formula, space group, method, total magnetic moment per atom [Bohr magnetons per atom]
BeAl2SiO6, #14, r2SCAN meta-GGA, 0.00
AuTaN2, #166, r2SCAN meta-GGA, 0.00
In3TaO7, #20, HSE06 hybrid DFT, 0.00
ZrPd2Pt, Cmcm, r2SCAN meta-GGA, 0.00